Computed values

Q: What does r2SCAN on r2SCAN+rVV10 geometries give for a surface Ti atom (bonded to 5 O, and to O of the adsorbate; 0.9 Å below the adsorbate-free surface's top heavy atom; one of 2 alike) beside intact adsorbed Mo(CO)6 on bare (101) surface of anatase TiO2 (adsorption density 0.86 nm⁻²)?
A: The ground-state QTAIM charge of Ti is 2.27 e.